According to r2SCAN, TiW2O6 (#136) has a mass per unit volume of 8.69 g/cm^3, an energy of cohesion of 6.63 eV per atom and a D(EF) of 0.323 per eV per atom.

At the r2SCAN level, NpTcB4 (#55) shows an enthalpy of formation of -0.62 eV per atom.

According to r2SCAN, Rb2Hg3O4 (#72) has a mass per unit volume of 7.95 g/cm^3, an E_compound − E_competing phases of 40 meV per atom and an energy of cohesion of 2.36 eV per atom.

At the r2SCAN level, Ca2Pt2AlH2 (#15) (spin polarization neglected) shows an enthalpy of formation of -0.84 eV per atom.

At the r2SCAN level, KBaF3 (#161) shows an average volume per atom of 21.8 Å³/atom.

According to r2SCAN, VSCl (I41md) has an average volume per atom of 20.1 Å³/atom.

According to r2SCAN+rVV10, CsRbK2Pt2 (P-3m1) has an average volume per atom of 31.3 Å³/atom.

At the r2SCAN level, Ti2SnB (#187) (remark: the magnetic order is undecided) shows a net magnetization of 0.14 μB/atom.

According to PBEsol+U+V (U and V by linear response), Nb2O3I4 (#11) (element: Nb) has a highest PBEsol+U+V on-site magnetic moment of 0.00 Bohr magnetons.

At the r2SCAN level, NaLiMg2F6 (#71) shows an enthalpy of formation of -3.51 eV per atom.

At the r2SCAN+D4 level, C2H6SBr4 (#11) shows a calculated Eg^dir of 1.95 eV.

At the r2SCAN level, Nb3V3O13 (#8) shows a mass per unit volume of 4.37 g/cm^3 and an energy of cohesion of 6.46 eV per atom.